Simulation summary

We ran ωB97M-V//ωB97X-D3(BJ) on gaseous TaCl4(OCH2CF3) (name: tetrachloro(2,2,2-trifluoroethoxo)tantalum) and found that its Cl 3p share of the orbital emptied by vertical ionization is 99 % and its root-mean-square radius of the orbital emptied by vertical ionization is 2.0 Å.

We ran HSE06 on r2SCAN geometries on an O atom (bonded to 2 In and 2 Zn; 3.74 Å from the defect) at interstitial H (charge -1; as a hydroxyl; nearest metals Ga at 2.5 Å, Zn at 2.6 Å, Zn at 2.7 Å, In at 2.7 Å and Zn at 2.8 Å) in a-InGaZnO4 (cooling rate 270 K/ps) (remark: such values missed their lab check; a learned potential made the glass; it may ionize in a larger cell; metals trap two of the electrons, and in HSE06 such forms are almost never as stable as charge +1; includes a lasting rearrangement of the glass) and found that its quadrupole coupling C_Q of ¹⁷O is 2.88 MHz.

We ran r2SCAN+rVV10//rev-vdW-DF2 on the reaction Rh(MeCp)(chd)* + O* → Rh(cyclo[C(CH2)CHCHCHCH])(chd)* + OH* on Rh(111) (chd: 1,3-cyclohexadiene) (remark: this method puts whole depositions too far uphill; the slab's lower magnetic state isn't used) and found that its reaction energy (each species adsorbed separately) is -2.26 eV.

We ran LAK on r2SCAN geometries on an In atom (bonded to 6 O; 3.83 Å from the defect) at an O vacancy holding one H (charge +1; as H on metal; the missing O was bonded to 2 In and 1 Zn; nearest metals Zn at 1.9 Å, In at 1.9 Å, In at 2.1 Å, Zn at 3.4 Å and Zn at 3.5 Å) in a-InZnO (In:Zn = 1:1) (remark: such values missed their lab check, which had only other elements; a learned potential made the glass) and found that its quadrupole coupling C_Q of ¹¹⁵In is -147 MHz.

We ran DFT-r2SCAN on an O atom (neighbours In at 2.17 Å (which has 5 O), In at 2.22 Å (5 O), In at 2.28 Å (4 O), In at 2.32 Å (6 O); 3.64 Å from the defect) at an O vacancy (charge 0; the missing O was bonded to 3 In; nearest metals In at 1.5 Å, In at 1.8 Å, In at 3.0 Å, In at 3.6 Å and In at 3.7 Å) in am-In2O3 (remark: not checked against measurements; a learned potential made the glass; with the core hole its sign may differ) and found that its initial-state O 1s binding-energy shift (relative to its element's mean in the defect-free film) is 0.58 eV and its initial-state O 1s binding-energy shift (relative to the same atom without the defect) is -0.23 eV.

When gas-phase elimination of an atomic fluorine anion from TaHF2⁻ to leave TaHF is calculated with ωB97M-V//ωB97X-D3(BJ) (remark: not checked against measurements; a ground state's spin is unsure), the dissociation energy at 0 K is 4.44 eV.

We ran HSE06 on r2SCAN+rVV10 geometries on a 3-layer MoS2 nanosheet with mirror-symmetric AbA–BcB–AbA stacking (stacking notation starts at the bottom, capitals mark anions) (remark: not checked against measurements) and found that its valence band maximum relative to the vacuum above (at Γ) is -5.796 eV, its share of the valence band maximum on layer 1 from the bottom is 20 %, its share of the valence band maximum on layer 2 from the bottom is 60 %, its share of the valence band maximum on layer 3 from the bottom is 20 %, its conduction band minimum relative to the vacuum above (at K) is -4.216 eV and its share of the conduction band minimum on layer 1 from the bottom is 50 %.

When the reaction Ti(NMe2)4 → C8H23N4Ti* + H* (by C-H scission; Ti(NMe2)4 = tetrakis(dimethylamido)titanium) at a full inhibitor layer of acetic acid (bound by AcOH → C2H3O2* + ½ H2; 7.6 per nm²), less one molecule per cell, on Ru (0001), bare (supercell area 1.57 nm², p_gas = 10 Pa) is calculated with transition-state theory on rev-vdW-DF2//r2SCAN+rVV10 (remark: not checked against measurements; a product has no bond to the surface, and might desorb; assumes that the H is carried off; with estimated vibrations), the log10 of the net rate per site in s⁻¹, ignoring competing reactions (150 °C) is -17.0, the log10 of the net rate per site in s⁻¹, ignoring competing reactions (250 °C) is -15.1 and the log10 of the net rate per site in s⁻¹, ignoring competing reactions (350 °C) is -13.7.

We ran LDA on r2SCAN geometries on slip by 1/2[1-10] on (111) in Ge (Fd-3m) (in the shuffle set, with 10×10²⁰ free holes per cm³) (remark: not checked against measurements) and found that its unstable stacking fault energy (relaxed only along the normal) is 1266 mJ/m².

We ran DFT-PBEsol on polar orthorhombic (Pca21) Hf0.5Zr0.5O2 with Sc on 18.8% of the cation sites and compensating vacancies on 4.69% of the O sites (zero stress, single Hf13Zr13Sc6O61 SQS, single domain, axis 1 ∥ long axis, axis 3 ∥ P (fluorite reference)) (remark: not checked against measurements; the polar phase is strongly distorted; a more distorted form of the stress-free polar phase is lower; functionals disagree widely) and found that its piezoelectric constant d33,f of a clamped film (along c) is 0.14 pm/V.

When Ge on Si's site next to interstitial C in diamond cubic Si (Fd-3m) (charge -1, spin 1/2, about Cs symmetry, nucleus: Si with 4 Si at 2.36 to 2.43 Å, 5.72 Å from the atom with the most spin) is calculated with DFT-HSE06, the net spin on the atom (in its Voronoi cell) is 0.038 electrons, the net s spin on the atom (in its PAW sphere) is 0.008 electrons and the net p spin on the atom (in its PAW sphere) is 0.012 electrons.

We ran r2SCAN-D4/SMD//B3LYP-D4 on the aqueous etch step in which H2O, aided by the H2PO4⁻ ion, breaks the Si-O bond of the SiO2 model cluster SiF3-OSi(OH)3 (plus 3 explicit H2O, etchant conc. 1 M, proceeding associatively) (remark: this method missed its lab check) and found that its Gibbs energy of the reactant complex relative to the separated reactants (25 °C) is -8.1 kJ/mol, its Gibbs energy of the first intermediate relative to the separated reactants (adduct, 25 °C) is -16.1 kJ/mol, its Gibbs energy of the second intermediate relative to the separated reactants (adduct, 25 °C) is -33.7 kJ/mol, its Gibbs energy of the third intermediate relative to the separated reactants (adduct, 25 °C) is 12.5 kJ/mol, its Gibbs energy of the fourth transition state relative to the separated reactants (Si-O breaks, 25 °C) is 16.0 kJ/mol and its Gibbs energy of the product complex relative to the separated reactants (25 °C) is -3.4 kJ/mol.

When gaseous MoCl3(NH2)⁺ (doublet, cation of: amidotrichloromolybdenum) is calculated with ωB97X-D3(BJ), the highest Hirshfeld spin population on one Cl atom is 0.10 and the Hirshfeld spin population on the amido ligand is 0.01.

When the reaction Ta-O + H2 → Ta-H + H-O of one molecule with one Ta-O bond in Ta2O5 in non-crystalline form (at a typical 2.05 Å bond making Ta–O–Ta angles of 108° and 124°, target Ta bonded to 6 O, leaving O to 3 Ta) is calculated with r2SCAN+rVV10 (remark: this method missed its lab check on reaction energies; a learned potential made the glass; the search is unsure in glasses with a metal; reducing the cations instead may be far more favourable; the attacked bond doesn't fully break), the free energy of reaction (each gas at 1 bar, 25 °C) is 1.90 eV, the free energy of reaction (each gas at 1 bar, 400 °C) is 2.41 eV and the free energy of reaction (each gas at 1 bar, 900 °C) is 3.10 eV.

When interstitial H in amorphous In-Ga-Zn oxide (In:Ga:Zn = 10:1:1) (177-atom sample no. 5, Fermi level at the conduction band minimum, against ½H2) is calculated with HSE06 (relaxed in HSE06) (remark: a learned potential made the glass; the activation energy is too high, to judge by measurements), the lowest formation energy plus long-range migration barrier (charge +1) is -0.28 eV.

When the aqueous cleavage of the Ga-N bond of Ga(OH)2(H2O)-NHGa(OH)2(H2O) (a cluster model of GaN) by H2PO4⁻ (3 further explicit waters, etchant at 1 mol/L, a path on which the metal first binds the new group) is calculated with r2SCAN-D4/SMD//B3LYP-D4 (remark: this method missed its lab check; the metal has fewer neighbors than in many solids, so may react far more easily than its film; the metal may hold too few waters; ωB97M-V's barriers on metals are below measured ones; forms with a further bridge, which can be much lower, were left out), the Gibbs energy barrier at 25 °C (largest rise from the reactants or any minimum reached first) is 54.8 kJ/mol and the log10 of the Eyring rate per bond in s⁻¹ (25 °C, 1 mol/L of etchant) is 3.2.